Simulation summary

Within r2SCAN+rVV10, a C atom (bonded to 3 H and C) of intact adsorbed EtI on Ru(0001)-p(2×2)-O (θ = 1/4, hcp sites) (θ = 0.99 nm⁻²) is found to have a shortest bond length C-H of 1.09 Å, a longest bond length C-H of 1.10 Å, a bond length C-C of 1.50 Å and a height above the adsorbate-free surface's top heavy atom of 2.6 Å.

A vanadium atom occupying an In lattice site in ZnInGaO<sub>4</sub> (R3m, rhombohedral) (ordered cell, q = +2, no phonon-electron scattering, n<sub>def</sub> = 1e20 cm⁻³, isotropic average) was studied in r2SCAN + T-matrix and Boltzmann transport (remark: this method missed its lab check on dopants that give free carriers; the defect's scattering is probably a little low; the change in the bonds probably reaches beyond the atoms calculated; the real, disordered material conducts heat much less well), where its lattice thermal conductivity at 300 K (with only the defect's force-constant change) equals 18.4 W/(m K).